We ran r2SCAN+rVV10 on a free-standing (010) slab of monoclinic (P21/c) HfO2 with 8 cation layers (clean surface) (remark: not checked against measurements) and found that its surface stress component parallel to the 5.09 Å lattice vector (positive = tensile) is 0.95 N/m, its surface stress τ transverse to the 5.09 Å unit-cell edge (τ > 0 tensile) is 5.06 N/m and its shear surface stress abs(f_12) (axis 1 along the 5.09 Å lattice vector) is 0.32 N/m.